Simulation summary

Q: What does DFT (PBE) give for AgAlTe2 (Pm, no. 6)?
A: The average DOS within approximately ±0.4 eV of the Fermi level is 0.465 states/eV per atom.

Q: What does DFT (PBE) give for the point defect Sn_Ge in Zr2Ge2PCl (P4mm, no. 99) (1 of 8 replaced)?
A: The a is 3.727 Å, the cell parameter along the c axis is 8.117 Å, the mean dopant–neighbour distance over the 8 closest atoms is 2.825 Å and the relative variation of the volume per atom is 1.902 %.